Calculated properties

When Al substituting for Ni at the Σ5 (210)[001] symmetric tilt grain boundary in CsCl-type NiAl (substituting on the most open Ni site, one antisite atom per 0.73 nm²) is calculated with DFT-r2SCAN (remark: not checked against measurements), the solute segregation energy, referenced to a substitutional site in bulk NiAl (negative values favour segregation) is -0.15 eV.